Calculations on hexagonal MoWSe2Te2 (space group P-6m2, no. 187) (under biaxial strain of +1.2% in the (0001) plane) with LDA yield a theoretical band gap of 0.6 eV.
With rSCAN, we obtain for orthorhombic Zr2HfMg (space group Pmm2, no. 25) (pressure: 8 GPa) a theoretical band gap of 0.0 eV.
With GGA-PBE, we obtain for Na5NiSO2 (space group P4/mmm) (-1% biaxial strain in the (100) plane) a theoretical band gap of 0.0 eV.
With PBE0@PBE, we obtain for trigonal Mg2SSe (space group P3m1, no. 156) (uniaxial [0001] strain of -1%) a theoretical band gap of 4.6 eV.